| Compound | System | Method | Remark | Result |
|---|---|---|---|---|
| amorphous InGaZnO4 (a-InGaZnO4) | Zn atom (bonded to 4 O; 3.90 Å from the defect) at an O vacancy (charge +2; the missing O was bonded to 1 In and 2 Zn; nearest metals Zn at 2.0 Å, In at 2.2 Å, Zn at 2.4 Å, Ga at 2.7 Å and Ga at 2.7 Å) | LAK on r2SCAN geometries | such values missed their lab check; a learned potential made the glass; the sign means little, as η is near 1 | quadrupole coupling C_Q of ⁶⁷Zn 22.3 MHz |
| amorphous In-Ga-Zn-O (In:Ga:Zn = 1:3:6) | Zn atom (bonded to 4 O; 3.90 Å from the defect) at an O vacancy (charge +2; the missing O was bonded to 4 Zn; nearest metals Zn at 2.1 Å, Zn at 2.6 Å, Zn at 2.8 Å, Zn at 2.9 Å and Ga at 3.5 Å) | r2SCAN meta-GGA | such values missed their lab check; a learned potential made the glass | quadrupole coupling C_Q of ⁶⁷Zn 27.1 MHz; field-gradient asymmetry η 0.35 |
| a-GaZnO (Ga:Zn = 1:2) | Zn atom (bonded to 4 O at 1.91 to 2.03 Å), pristine, quenched model 6 | HSE06 on r2SCAN geometries | such values missed their lab check; a learned potential made the glass; the sign means little, as η is near 1 | quadrupole coupling C_Q of ⁶⁷Zn -16.9 MHz |
| a-InZnO (In:Zn = 5:1) | Zn atom (neighbours O at 1.98, 1.98, 2.00 and 2.04 Å; nearest metal In at 3.10 Å; 2.34 Å from the defect) at interstitial H (charge +1; as a hydroxyl; nearest metals Zn at 2.3 Å, Zn at 2.3 Å, In at 2.5 Å, In at 2.6 Å and In at 2.7 Å) | r2SCAN meta-GGA | such values missed their lab check; a learned potential made the glass | quadrupole coupling C_Q of ⁶⁷Zn -16.5 MHz; field-gradient asymmetry η 0.24 |
| a-InZnO (In:Zn = 1:1) | Zn atom (bonded to 3 O; to 4 O without the defect; 1.80 Å from the defect) at an O vacancy (charge 0; the missing O was bonded to 1 In and 2 Zn; nearest metals In at 1.2 Å, Zn at 1.8 Å, Zn at 1.8 Å, In at 3.4 Å and Zn at 3.5 Å) | r2SCAN meta-GGA | such values missed their lab check; a learned potential made the glass | quadrupole coupling C_Q of ⁶⁷Zn -15.1 MHz; field-gradient asymmetry η 0.58 |
| amorphous In-Ga-Zn-O (In:Ga:Zn = 2:1:3) | Zn atom (bonded to 4 O; to 5 O without the defect; 2.43 Å from the defect) at interstitial H (charge -1; as a hydroxyl; nearest metals Zn at 2.4 Å, Zn at 2.5 Å, Ga at 2.5 Å, In at 2.8 Å and Ga at 3.0 Å) | r2SCAN meta-GGA | such values missed their lab check; a learned potential made the glass; metals trap two of the electrons, and in HSE06 such forms are almost never as stable as charge +1; includes a lasting rearrangement of the glass | quadrupole coupling C_Q of ⁶⁷Zn -13.7 MHz; field-gradient asymmetry η 0.36 |
| a-InZnO (In:Zn = 1:3) | Zn atom (bonded to 4 O and 1 H; to 4 O without the defect; 1.68 Å from the defect) at interstitial H (charge -1; as H on metal; nearest metals Zn at 1.6 Å, Zn at 1.7 Å, Zn at 2.8 Å, Zn at 3.1 Å and Zn at 3.2 Å) | LAK on r2SCAN geometries | such values missed their lab check; a learned potential made the glass; usually not the lowest form at this charge; includes a lasting rearrangement of the glass | quadrupole coupling C_Q of ⁶⁷Zn 18.2 MHz |
| amorphous Ga-Zn oxide (Ga:Zn = 5:1) | Zn atom (bonded to 5 O; 2.37 Å from the defect) at interstitial H (charge +1; as a hydroxyl; nearest metals Ga at 2.3 Å, Zn at 2.4 Å, Zn at 2.8 Å, Ga at 3.0 Å and Ga at 3.3 Å) | HSE06 on r2SCAN geometries | such values missed their lab check; a learned potential made the glass | quadrupole coupling C_Q of ⁶⁷Zn -6.9 MHz |
| amorphous Ga-Zn oxide (Ga:Zn = 1:1) | Zn atom (bonded to 4 O; 3.04 Å from the defect) at an O vacancy holding one H (charge -1; as H on metal; the missing O was bonded to 2 Ga and 1 Zn; nearest metals Ga at 1.7 Å, Ga at 2.0 Å, Zn at 2.2 Å, Ga at 3.6 Å and Ga at 3.6 Å) | r2SCAN meta-GGA | such values missed their lab check; a learned potential made the glass; metals trap two of the electrons | quadrupole coupling C_Q of ⁶⁷Zn 29.5 MHz; field-gradient asymmetry η 0.24 |
| amorphous In-Ga-Zn-O (In:Ga:Zn = 5:1:3) | Zn atom (bonded to 4 O; 3.77 Å from the defect) at interstitial H (charge -1; as H on metal; nearest metals In at 2.0 Å, In at 2.0 Å, Zn at 2.6 Å, Zn at 3.0 Å and Ga at 3.2 Å) | HSE06 on r2SCAN geometries | such values missed their lab check; a learned potential made the glass; usually not the lowest form at this charge | quadrupole coupling C_Q of ⁶⁷Zn -15.5 MHz |
| amorphous In-Ga-Zn-O (In:Ga:Zn = 2:3:1) | Zn atom (bonded to 4 O; 3.60 Å from the defect) at an O vacancy (charge 0; the missing O was bonded to 3 In; nearest metals In at 1.8 Å, In at 2.0 Å, In at 2.5 Å, Zn at 3.4 Å and Ga at 3.5 Å) | LAK on r2SCAN geometries | such values missed their lab check; a learned potential made the glass | quadrupole coupling C_Q of ⁶⁷Zn 17.7 MHz |
| amorphous In-Zn oxide (In:Zn = 1:5) | Zn atom (bonded to 4 O; 3.12 Å from the defect) at interstitial H (charge -1; as a hydroxyl; nearest metals Zn at 2.4 Å, Zn at 2.4 Å, Zn at 2.5 Å, Zn at 2.6 Å and Zn at 2.6 Å) | HSE06 on r2SCAN geometries | such values missed their lab check; a learned potential made the glass; it may ionize in a larger cell; metals trap two of the electrons, and in HSE06 such forms are almost never as stable as charge +1; includes a lasting rearrangement of the glass | quadrupole coupling C_Q of ⁶⁷Zn -13.6 MHz |